Calculated properties

Crystal  Case  Functional  r(Si–Br) for the newly formed bond, product [Å]
Si(111) covered by 1 ML Cl (one per top Si atom)  etch step (*Si)3SiCl + Br(g) → (*Si)2SiBrCl + *Si• (Br• breaking the Si-Si back bond), 1.15 nm² cell  r2SCAN+rVV10  2.23